Simulation summary

Q: What does DLPNO-CCSD(T)/CBS//B3LYP-D4 plus ωB97M-V/SMD solvation give for F⁻-mediated splitting of Si(OSiH3)(OH)2-OSiH3 (SiO2 model cluster) at its Si–O bond under aqueous conditions (1 further explicit water, etchant at 1 mol/L, associative path) (remark: this method missed its lab check; with so few waters the separated reactants lie too high, so the etchant seems too reactive)?
A: The G(reactant complex) − G(separated reactants) at 25 °C is -15.6 kJ mol⁻¹, the ΔG‡(TS1) vs. separated reactants (Si–F formation, 25 °C) is 7.6 kJ mol⁻¹, the G_rel of the intermediate (adduct, 25 °C, separated reactants as reference) is -16.6 kJ mol⁻¹, the Gibbs free energy change ΔG on going from the separated reactants to the second TS (Si–O scission) at 25 °C is 29.8 kJ mol⁻¹ and the Gibbs energy ΔG of the post-reactive complex relative to the reactants at infinite separation (25 °C) is 0.4 kJ mol⁻¹.

Task: estimate the HSE06 (relaxed in HSE06) result for O_i defect in amorphous Ga-Zn oxide, cation ratio Ga:Zn = 2:1 (remark: a learned potential made the glass; not checked against measurements, and a related check on crystals missed).
Answer: σ of ε(0/-2) over sites 0.19 eV, σ of ε(0/-1) over sites 0.26 eV, σ of ε(-1/-2) over sites 0.35 eV, standard deviation over sites of the (0/-2) transition level above the valence band maximum 0.31 eV, standard deviation over sites of the (0/-1) transition level above the valence band maximum 0.40 eV and standard deviation over sites of the (-1/-2) transition level above the valence band maximum 0.36 eV